First-principles data

| Formula | Symmetry | Theory | Shear modulus [GPa] | Young modulus [GPa] |
|---|---|---|---|---|
| Sc4SiSe3 | I4/mmm | PBEsol | 55 | 136 |
| Ni2AlSi3 | I-42d | r2SCAN | 89 | 226 |